Calculated properties

Within OFR2, LiHf$_2$Cl$_6$ (No. 162) (under 2 GPa) is found to have a V/N of 20 A^3/atom.

Within PBEsol, Rb$_2$PtC$_6$N$_6$ (No. 162) (remark: without LO-TO splitting) is found to have a highest optical phonon frequency at Γ of 2257 cm-1.

SrSb$_4$O$_6$Br$_2$ (No. 139) was studied in r2SCAN+D3(BJ), where its V/N equals 18 A^3/atom.

Within CHGNet 0.3.0 (machine-learned potential), CrAl (No. 221) (remark: not the ground state) is found to have a Voigt–Reuss–Hill shear modulus of 18.64 GPa, a Hill Young's modulus E$_H$ of 53.14 GPa, an elastic modulus C$_{11}$ of 126.7 GPa, an elastic modulus C$_{12}$ of 114.9 GPa, an elastic modulus C$_{44}$ of 38.16 GPa and a polycrystalline Poisson's ratio ν (Hill average) of 0.425.

Within PET-MAD-S 1.6 (machine-learned potential), Cs$_3$AsO$_2$S$_2$ (No. 44) is found to have a wavenumber of the lowest-lying optical phonon at the Brillouin zone centre (negative if imaginary) of -43.49 cm-1.

CoCuO$_4$ (No. 109) was studied in rev-vdW-DF2 (remark: doubtful: it includes the strain energy of another functional's geometry), where its formation energy from the elements equals -0.7 eV per atom.

Within LDA, Cu2ZnPbS2Se2 (Fmm2) is found to have a formation energy from the elements of -0.3 eV per atom.

Within r2SCAN, CrRh$_3$ (No. 221) (noncoplanar tetrahedral spin state) is found to have a DOS near E$_F$ (about ±0.4 eV) of 1.071 states/eV per atom and a maximum atom-resolved spin moment of 2.582 Bohr magnetons.

Within BEEF-vdW, Rh4Pt3 (Imm2) (remark: doubtful: it includes the strain energy of another functional's geometry) is found to have a formation energy from the elements of 0.0 eV per atom.

Sr$_2$SnIrO$_6$ (No. 12) was studied in PBEsol, where its longitudinal wave velocity of the polycrystalline aggregate equals 5.394 km/s, its v$_t$ (polycrystal) equals 2.354 km/s and its Debye temperature (elastic) equals 339.1 K.

CoNi$_3$Al$_4$ (No. 47) (ε$_{biax}$ = +2% in the (100) plane) was studied in MACE-MPA-0 (machine-learned potential), where its V/N equals 12 A^3/atom.

Cu$_2$HgSiS$_4$ (No. 121) was studied in PBEsol, where its elastic modulus C$_{13}$ equals 70.96 GPa, its elastic modulus C$_{33}$ equals 104.5 GPa, its elastic modulus C$_{44}$ equals 39.40 GPa, its polycrystalline Poisson's ratio ν (Hill average) equals 0.340, its longitudinal wave velocity of the polycrystalline aggregate equals 4.837 km/s and its v$_t$ (polycrystal) equals 2.379 km/s.

Within MACE-MPA-0 (machine-learned potential), MnGe$_3$Te$_4$ (No. 166) (remark: without LO-TO splitting) is found to have a highest optical phonon frequency at Γ of 161 cm-1.

PbS2 (Fm-3m) was studied in TM, where its V/N equals 25 A^3/atom.

BaOsF$_6$ (No. 166) (under 2.5 GPa) was studied in LDA, where its total magnetic moment per atom equals 0.2 Bohr magnetons per atom.

Within r2SCAN, Y$_2$FeC$_2$ (No. 12) (remark: doubtful: it includes the strain energy of another functional's geometry) is found to have a formation energy from the elements of -0.4 eV per atom.

IrCo$_3$ (No. 44) was studied in AM05, where its total magnetic moment per atom equals 1.3 Bohr magnetons per atom.

Within r2SCAN+D3(BJ), S (No. 14) (ε$_{biax}$ = -2.4% in the (100) plane) is found to have a strain-induced change in total energy of 1.980 meV/atom and an average in-plane normal stress (+ tensile, − compressive) of -0.478 GPa.

Within HSE06, Ag$_4$In$_4$S$_6$TeSe (No. 1) (at the lattice parameters of Ag$_4$Tl$_4$S$_6$TeSe) is found to have a calculated minimum direct energy gap of 1.235 eV.

Within rVV10, CH$_7$P$_7$O$_4$ (No. 7) is found to have a calculated bandgap energy of 1.2 eV.

BaSrNi2Rh4In8 (P2/m) was studied in r2SCAN, where its DOS near E$_F$ (about ±0.4 eV) equals 0.524 states/eV per atom.

GaB$_2$As$_3$ (No. 186) (ε$_{biax}$ = -1% in the (0001) plane) was studied in HSE06, where its calculated bandgap energy equals 0.5 eV.

RhAu$_3$Cu$_4$ (No. 139) was studied in HSE06 (remark: without LO-TO splitting), where its highest optical phonon frequency at Γ equals 211 cm-1.

Mo$_2$Al$_3$ (No. 139) (under 1.5 GPa) was studied in PET-OMAD-S (machine-learned potential), where its V/N equals 15 A^3/atom.